First-principles data

Crystal	Space group	Case	Method	Cell volume per atom [Å3/atom]
Ca4Pt2FeNiN2	I4/mmm	biaxially strained by +0.8% in the (001) plane	DFT (PBEsol)	17.1
half-Heusler ZrPtSn	-	-3% strain applied along the [001] axis	WC	21.0
ordered Ga1.5Al0.5NP	Cmm2	-	DFT (PBEsol)	15.2
MgCd2S3	P-3m1	-1.5% biaxial strain in the (0001) plane	DFT (PBEsol)	18.7
Ge2Sn4SiC	Amm2	-	hybrid DFT (HSE06)	24.9
antiperovskite Mg3NSb	-	biaxially strained by +1.6% in the (001) plane	LAK	16.8
ordered CdS0.75Se0.125Te0.125	R3m	-	PET-OMat-S (machine-learned potential)	27.7
ordered BaCd2PSb0.5As0.5	I4mm	-	DFT (PBEsol)	30.0
BaSrCuO2Se	I4/mmm	biaxially strained by +1% in the (001) plane	hybrid DFT (HSE06)	19.3
InAl5AsSb5	P3m1	-	TM	28.8
ZrNiSi	Imma	-	DFT (r2SCAN)	14.3
stannite Ag2CdSnSe4	-	-	DFT (PBEsol)	27.2